Within r²SCAN molecular dynamics, one impact of a neutral 75 eV Ar atom on dimerized Si(100) (2×1) with a single Br chemisorbed on every dimer atom (incident along the normal, aimed at a point 0.1 Å from the highest Si atom, on a line that passes 0.77 Å from Br 2.1 Å above the top and 0.10 Å from Si at the top, slab at 0 K) (remark: not checked against measurements; one trajectory, not a mean) is found to have an exit angle of the Br ejected from the front (from the normal) of 39 degrees, an exit angle of the scattered Ar from the surface normal of 21 degrees, a scattering angle of reflected Ar relative to the incident direction of 159 degrees and an exit angle of the SiBr ejected from the front (from the normal) of 46 degrees.

An F atom (bonded to C, and to Zr of the surface) of intact adsorbed CF4 on clean (-111)-oriented monoclinic ZrO2 surface (coverage 0.75 per nm²) was studied in PBEsol ΔSCF on r²SCAN+rVV10 geometries (remark: its lab check passed, but had no case like this), where its E_B(F 1s) (adsorbate-free surface E_vac = 0, calibrated to one experimental line) equals 694.62 eV.